The (1 0 0) facet of AlAs2B2P in Imm2, orthorhombic (3.5 Å thick film) was studied in LDA (remark: doubtful: it includes the strain energy of another functional's geometry), where its surface energy γ equals 0.98 J m-2.